Simulation summary

[r2SCAN] AgIn₂(310) slab (space group Fm-3m, No. 225): surface energy γ = 0.67 J/m2
[PBEsol] Co₇Pt(331) slab (space group Fm-3m, No. 225): surface energy γ = 2.66 J/m2
[r2SCAN] monoclinic scandium oxide(20-1) slab: surface energy γ = 0.84 J/m2
[PBEsol] Ta3W2 (space group I4/mmm), (105) surface: surface energy γ = 3.03 J/m2
[r2SCAN] Ga₇Al₂₄CrN₃₂(110) slab (space group Cm, No. 8): surface energy γ = 2.24 J/m2
[r2SCAN] Ba2Zr7O16 (space group R-3), (11-26) surface: surface energy γ = 1.10 J/m2
[r2SCAN] MgCu₈(411) slab (space group I4/mmm, No. 139): surface energy γ = 1.55 J/m2
[r2SCAN] Nb₇Al₉(101) slab (space group P4/mmm, No. 123): surface energy γ = 1.71 J/m2
[r2SCAN] Y₂Pt₃In₅(151) slab (space group Cmc2₁, No. 36): surface energy γ = 1.14 J/m2
[r2SCAN] Y2GeO5 (space group C2/c), (110) surface: surface energy γ = 1.10 J/m2
[r2SCAN] PtIn₆Ga₂O₈(331) slab (space group Fm-3m, No. 225): surface energy γ = 0.84 J/m2
[r2SCAN] Lu₂FeAl₃(01-12) slab (space group R-3m, No. 166): surface energy γ = 1.59 J/m2